First-principles data

At the r2SCAN molecular dynamics level, the recoil ejection of HfF2 from the surface of m-HfO2(-111) bearing 2.3 nm⁻² terminal and 2.3 nm⁻² bridging OH, then with F substituted for OH at 3.1 nm⁻² (one trajectory at a recoil energy of 17.37 eV, collective outward-normal kick to HfF2 including bridging ligands, 5 Hf-O and 1 F-Hf surface bonds, Hf 1.85 Å below the highest atom, 1.31 nm² cell, 0 K, departing species defined as the kicked atoms and any ligands hanging on them, excluding any that split off) (remark: may be off, as the trajectory didn't conserve energy well) shows an E⊥ of the departing fragment at 155.8 fs of 1.49 eV, an E⊥ of the departing fragment at 205.3 fs of 0.88 eV and an E⊥ of the departing fragment at 263.8 fs of 0.71 eV.